First-principles data

1. Si0.5Ge0.5(100)(2×1) surface with one chlorine atom bonded to each end of every dimer, surface Cl atom (bonded to Ge, and to Zn of the adsorbate; 0.1 Å above the adsorbate-free surface's top heavy atom) beside reacted ZnEt2 (split into C2H5ClZn (with Cl from the slab, on Cl) and C2H5 (on Ge)), areal coverage of 0.82 per square nanometer: HSE06 ΔSCF on r²SCAN+rVV10 geometries (remark: its lab check passed, but had no case like this; one random arrangement of the alloy; other products may be lower) core-level Cl 2p3/2 binding energy (from the vacuum level of the adsorbate-free surface, calibrated to one measured line) 204.71 eV
2. Ge(100)-(2×1), with one OH and one H on each dimer, and every OH on the same side of the row, Cl atom (in ClH2Si; bonded to Si; accepting an H bond from O) of the adsorbed product of the step O-H* + SiH2Cl2 → O-SiH2Cl* + HCl, coverage 0.78 per nm²: HSE06 ΔSCF on r²SCAN+rVV10 geometries (remark: its lab check passed, but had no case like this; the product may have lower forms) core-level Cl 2p3/2 binding energy (from the vacuum level of the adsorbate-free surface, calibrated to one measured line) 204.57 eV